We ran DFT (PBEsol) on TiZr2SnS8 (space group C2/m) and found that its theoretical density is 3.801 g/cm³, its nearest-neighbor distance averaged over all atoms is 2.486 angstrom, its unit-cell edge length a is 12.16 angstrom, its unit-cell edge length b is 7.262 angstrom, its cell parameter along the c axis is 7.154 angstrom and its conventional unit cell angle β is 123.1 °.
When yttrium chloride (YCl3) (space group No. 176) is calculated with DFT (PBEsol), the theoretical density is 3.524 g/cm³, the nearest-neighbor distance averaged over all atoms is 2.750 angstrom, the unit-cell edge length a is 7.331 angstrom, the cell parameter along the c axis is 3.953 angstrom and the Y–neighbour distance averaged over the 9 closest atoms is 2.805 angstrom. As measured, YCl3 (monoclinic, C2/m) has a density of 2.61 g/cm³ (298 K, X-ray density).
We ran r2SCAN meta-GGA on ordered LiAl0.25Ga0.75O2 (space group No. 1) and found that its theoretical density is 3.844 g/cm³, its nearest-neighbor distance averaged over all atoms is 1.853 angstrom, its unit-cell edge length a is 4.980 angstrom, its unit-cell edge length b is 5.368 angstrom, its cell parameter along the c axis is 6.333 angstrom and its Ga–neighbour distance averaged over the 4 closest atoms is 1.855 angstrom.
When ordered Sn0.5Ge0.5O2 (space group No. 11) is calculated with DFT (PBEsol), the theoretical density is 5.803 g/cm³, the nearest-neighbor distance averaged over all atoms is 1.929 angstrom, the unit-cell edge length a is 3.876 angstrom, the unit-cell edge length b is 3.863 angstrom, the cell parameter along the c axis is 9.762 angstrom and the conventional unit cell angle β is 90.79 °.
We ran DFT (PBEsol) on ordered Ge0.5Sn0.5HfO4 (space group No. 115) and found that its theoretical density is 3.447 g/cm³, its nearest-neighbor distance averaged over all atoms is 1.843 angstrom, its unit-cell edge length a is 6.115 angstrom, its cell parameter along the c axis is 8.714 angstrom, its Hf–neighbour distance averaged over the 4 closest atoms is 1.921 angstrom and its Sn–neighbour distance averaged over the 4 closest atoms is 1.925 angstrom.
When Ga3Al2InSb6 (space group Cm) is calculated with r2SCAN meta-GGA, the theoretical density is 6.322 g/cm³, the nearest-neighbor distance averaged over all atoms is 2.804 angstrom, the unit-cell edge length a is 6.296 angstrom, the unit-cell edge length b is 16.75 angstrom, the cell parameter along the c axis is 6.230 angstrom and the conventional unit cell angle β is 117.6 °.
When Cu3Au-type Ag3Au is calculated with DFT (PBEsol), the theoretical density is 12.97 g/cm³, the nearest-neighbor distance averaged over all atoms is 2.867 angstrom, the unit-cell edge length a is 4.055 angstrom, the Ag–neighbour distance averaged over the 12 closest atoms is 2.867 angstrom and the Au–neighbour distance averaged over the 12 closest atoms is 2.867 angstrom.
When InGaAlSbAs2 (space group No. 5) is calculated with DFT (PBEsol), the theoretical density is 5.059 g/cm³, the nearest-neighbor distance averaged over all atoms is 2.530 angstrom, the unit-cell edge length a is 5.962 angstrom, the unit-cell edge length b is 17.86 angstrom, the cell parameter along the c axis is 5.957 angstrom and the conventional unit cell angle β is 90.09 °.
When AgAlSSe (space group No. 9) is calculated with DFT (PBE), the theoretical density is 4.371 g/cm³, the nearest-neighbor distance averaged over all atoms is 2.385 angstrom, the unit-cell edge length a is 8.317 angstrom, the unit-cell edge length b is 8.329 angstrom, the cell parameter along the c axis is 6.752 angstrom and the conventional unit cell angle β is 127.0 °.
We ran PBE+D3(BJ) on La3Sc2GaTe9 (space group No. 157) and found that its theoretical density is 5.173 g/cm³, its nearest-neighbor distance averaged over all atoms is 2.847 angstrom, its unit-cell edge length a is 7.847 angstrom, its cell parameter along the c axis is 10.38 angstrom, its Sc–neighbour distance averaged over the 4 closest atoms is 2.814 angstrom and its Ga–neighbour distance averaged over the 4 closest atoms is 2.674 angstrom.
We ran DFT (PBE) on scandium aluminate (ScAlO3) (space group No. 161) and found that its theoretical density is 3.963 g/cm³, its nearest-neighbor distance averaged over all atoms is 1.928 angstrom, its unit-cell edge length a is 5.111 angstrom, its cell parameter along the c axis is 13.32 angstrom and its Al–neighbour distance averaged over the 6 closest atoms is 1.943 angstrom. In the lab, ScAlO3 (perovskite, Pnma) shows a density of 4.28 g/cm³.
When ordered Zn0.75Cd0.25Se (space group No. 215) is calculated with DFT (PBE), the theoretical density is 5.171 g/cm³, the nearest-neighbor distance averaged over all atoms is 2.518 angstrom, the unit-cell edge length a is 5.853 angstrom, the Cd–neighbour distance averaged over the 4 closest atoms is 2.649 angstrom and the Zn–neighbour distance averaged over the 4 closest atoms is 2.499 angstrom.
When Sc2MgO4 (space group No. 227) is calculated with DFT (PBEsol), the theoretical density is 3.558 g/cm³, the nearest-neighbor distance averaged over all atoms is 2.048 angstrom, the unit-cell edge length a is 8.730 angstrom and the Mg–neighbour distance averaged over the 4 closest atoms is 2.025 angstrom.
When VCr (space group No. 221) is calculated with DFT (PBEsol), the theoretical density is 7.178 g/cm³, the nearest-neighbor distance averaged over all atoms is 2.492 angstrom, the V–neighbour distance averaged over the 8 closest atoms is 2.492 angstrom and the Cr–neighbour distance averaged over the 8 closest atoms is 2.492 angstrom.
We ran DFT (PBEsol) on TaNbPN (space group No. 1) and found that its theoretical density is 9.938 g/cm³, its nearest-neighbor distance averaged over all atoms is 2.287 angstrom, its unit-cell edge length a is 4.427 angstrom, its unit-cell edge length b is 4.469 angstrom, its cell parameter along the c axis is 5.788 angstrom and its P–neighbour distance averaged over the 6 closest atoms is 2.425 angstrom.
When ordered PdSi0.25Ge0.75 (space group No. 6) is calculated with DFT (PBEsol), the theoretical density is 8.991 g/cm³, the nearest-neighbor distance averaged over all atoms is 2.469 angstrom, the unit-cell edge length a is 5.686 angstrom, the unit-cell edge length b is 3.526 angstrom, the cell parameter along the c axis is 6.187 angstrom and the conventional unit cell angle β is 90.04 °.